Computed values

crystal	space group	case	functional	remark	result	experimental value
Y$_6$N$_5$F	C2/m, no. 12	-	r2SCAN meta-GGA	-	near-Fermi-level density of states (DOS, window half-width ≈ 0.4 eV) 0.203 states/eV per atom	-
intermetallic ScPdSn	P-62m, no. 189	+2% uniaxial strain along [0001], other dimensions held	WC	-	near-Fermi-level density of states (DOS, window half-width ≈ 0.2 eV) 0.367 states/eV per atom	-
Fe9Al3O2	P-3m1	-	PET-OMat-S (machine-learned potential)	-	incompressibility 62 GPa	-
SrGe$_2$Te$_3$	P-3m1, no. 164	-	HSE12	-	C$_{13}$ 32.52 GPa; C$_{33}$ 81.28 GPa; C$_{44}$ 46.24 GPa; Poisson's ratio (Hill) 0.212; longitudinal sound velocity v$_l$ (polycrystalline) 3.979 km/s; transverse sound velocity v$_t$ of the polycrystalline aggregate 2.404 km/s	-
K$_2$LiSb (potassium lithium antimonide)	Cmcm, no. 63	-	r2SCAN meta-GGA	-	computed VBM–CBM gap 1.30 eV	-
Ni$_2$AuIO$_6$	R3, no. 146	-	GGA-PBEsol	doubtful: the cells may be in different spin or electronic states, so their differences needn't come from the stated change	magnetization M 0.19 Bohr magnetons per atom	-
intermetallic CaLi$_2$Al	P6$_3$/mmc, no. 194	-	PET-OMAD-S (machine-learned potential)	-	volume 22.1 Å³/atom	-
Hf$_2$ZrTiO$_8$ (hafnium zirconium titanium oxide)	P-42m, no. 111	-	PBE0	-	computed direct gap E$_g$,dir 5.847 eV	-
RbMgCuTe2	I-4m2	+1% uniaxial strain along [110]	GGA-PBEsol	-	computed VBM–CBM gap 1.60 eV	-
Zn4S2SeTe	R3m	-	r2SCAN meta-GGA	-	volume 18.6 Å³/atom	-
CaRb$_2$Br$_2$I$_2$	I4/mmm, no. 139	-	r2SCAN meta-GGA	-	C$_{33}$ 27.21 GPa; C$_{44}$ 3.92 GPa; Poisson's ratio (Hill) 0.294; longitudinal sound velocity v$_l$ (polycrystalline) 2.675 km/s; transverse sound velocity v$_t$ of the polycrystalline aggregate 1.446 km/s; Debye temperature derived from elastic moduli 137.8 K	-
La$_2$As (lanthanum arsenide)	I4/mmm, no. 139	-	MACE-MPA-0 (machine-learned potential)	without LO-TO splitting	ω$_{max}$(Γ) 143 cm-1	-
intermetallic TiRuFeAl	F-43m, no. 216	-	GGA-PBEsol	-	lowest optical phonon frequency at Γ (imaginary shown as negative) 213.5 cm-1	-
Sr$_4$Au$_3$Sb (strontium gold antimonide)	I4/mmm, no. 139	+1% biaxial strain in the (001) plane	GGA-PBEsol	-	near-Fermi-level density of states (DOS, window half-width ≈ 0.2 eV) 0.552 states/eV per atom; total energy per atom referenced to zero strain 1.384 meV atom⁻¹; average in-plane stress (σ$_{xx}$ + σ$_{yy}$)/2 (tensile > 0) 0.728 GPa	-
Al$_4$N$_3$P	R3m, no. 160	-	MS0	-	R(589 nm) 14.89 %; refractive index at 589 nm 2.235; k at 589 nm 0.201; refractive index at 193 nm 2.747; k at 193 nm 1.558	-
hcp nickel	-	-3% biaxial strain in the (10-10) plane	GGA-PBEsol	-	unit-cell edge length c 3.900 Å; theoretical density 9.675 g cm⁻³; avg. NN distance r$_{NN}$ 2.370 Å; shortest Ni–X distance (X in the first shell) 2.370 Å; maximum distance from Ni to its first-shell neighbors 2.481 Å; lattice strain Δd/d$_0$ of the (10-10) planes 3.017 %	unstrained Ni (fcc, Fm-3m): density 8.91 g/cm³ (298 K); unstrained Ni (α, hcp, P63/mmc): a = 2.495, c = 4.088 Å (298 K)
intermetallic Hf$_3$Mn$_2$Pd	P4/mmm, no. 123	+2% biaxial strain in the (110) plane	r2SCAN meta-GGA	-	volume 16.6 Å³/atom	-
C$_{10}$H$_6$Al$_2$F$_4$N$_4$	C2/m, no. 12	-	r2SCAN+D3(BJ)	-	electron effective mass 3.04 m₀	-
C$_2$H$_8$CdN$_2$O$_4$Te$_2$	P2$_1$/c, no. 14	at 8 GPa	DFT-LDA	-	hole conductivity effective mass (directional harmonic mean) 1.464 m₀	-
Sc$_4$SiO$_8$	C2/m, no. 12	-	GGA-PBEsol	-	computed VBM–CBM gap 3.53 eV	-
BaMgIn3	I-4m2	+0.75% uniaxial strain along [100]	r2SCAN meta-GGA	-	near-Fermi-level density of states (DOS, window half-width ≈ 0.2 eV) 0.315 states/eV per atom	-
AuCoO2	P63/mmc	-2.25% uniaxial strain along [0001], other dimensions held	r2SCAN+rVV10	-	total energy per atom referenced to zero strain 8.728 meV atom⁻¹; uniaxial stress σ (positive in tension) -11.88 GPa	-
CBr$_4$N$_2$S$_3$	Pna2$_1$, no. 33	-	HSE06+D3(BJ)	-	volume 23.3 Å³/atom	-
C$_{14}$H$_{16}$Ag$_2$N$_6$O$_8$	P-1, no. 2	-	rVV10	-	computed direct gap E$_g$,dir 2.772 eV	-
Sc$_3$Sb$_2$Te	P6$_3$/mmc, no. 194	-	r2SCAN meta-GGA	-	volume 25.6 Å³/atom	-
ZnBa$_2$SeO$_6$	Fm-3m, no. 225	-	HSE06 hybrid DFT	-	R(589 nm) 15.50 %; refractive index at 589 nm 2.246; k at 589 nm 0.307; refractive index at 193 nm 2.269; k at 193 nm 0.224	-
LiVPtCd	F-43m	-	TM	-	electron effective mass 0.49 m₀	-
SnAl$_4$Sb$_2$Se	I-42m, no. 121	on the lattice of Ga4SnSb2Se	HSE12s	-	electron effective mass 0.19 m₀	-
Ti2SiSbTe2	P-4m2, no. 115	on the lattice of Ti2SiAsTe2	rVV10	-	incompressibility 68 GPa	-
C$_6$H$_{10}$N$_2$O$_4$	Ibam, no. 72	at 4 GPa	DD-r2SCANH	-	computed VBM–CBM gap 3.32 eV	-
AgCNSe	Pnnm, no. 58	-	DD-r2SCANH	-	computed VBM–CBM gap 3.93 eV	-
ScTlSe2O8	P-3m1	-	mTASK	-	electron effective mass 1.02 m₀	-